Calculated properties

* freestanding (101)-oriented HfO2 thin film 6 cation layers thick, cut from the ferroelectric orthorhombic Pca2_1 phase, polar axis along c, 3 H2O adsorbed on each surface and 1 H⁺ transferred from the positive to the negative surface per 36 Å² cell: r2SCAN+rVV10 (remark: not checked against measurements) average bond length of H2O coordinated to 1 cation on the negatively polarized surface 2.33 Å, mean q_Bader of H2O bound to 1 cation (P− surface) 0.00 e
* a free-standing (001) film of 6 cation layers cut from monoclinic (P21/c) ZrO2, with 2 H2O taken up on each face per 27 Å² cell: r2SCAN+rVV10 (remark: not checked against measurements) average metal–H2O bond length of surface μ_1-H2O 2.38 Å, average Bader charge per surface H2O with 1 cation neighbor 0.02 e
* isolated slab with 4 metal-atom layers built from bulk P21/c Hf0.5Zr0.5O2 in the (001) orientation, hafnium and zirconium occupying alternate planes, 2 H2O added to each face of the 27 Å² cell: r2SCAN+rVV10 (remark: not checked against measurements; sensitive to the arrangement of H) mean d(cation–H2O) for H2O bonded to 1 cation on the face with higher E_vac 2.37 Å, ⟨q_Bader⟩ for H2O coordinated by 1 cation on the higher-E_vac surface 0.01 e
* freestanding MgO thin film with (100) surfaces and 8 cation layers derived from the Fm-3m rocksalt structure, double-sided adsorption, 4 HF per side per (2×2) cell of 35 Å²: r2SCAN+rVV10 (remark: not checked against measurements; it may have no barrier to the lower form; sensitive to the arrangement of H; only metastable) mean d(cation–H2O) for H2O bonded to 1 cation on the face with higher E_vac 1.98 Å, ⟨q_Bader⟩ for H2O coordinated by 1 cation on the higher-E_vac surface 0.00 e
* freestanding (110)-oriented cubic fluorite CeO2 (Fm-3m) film 8 cation layers thick, adsorbate density 4 H2O/42 Å² on each face: r2SCAN+rVV10 (remark: not checked against measurements) average metal–H2O bond length of surface μ_1-H2O 2.58 Å, average Bader charge per surface H2O with 1 cation neighbor -0.02 e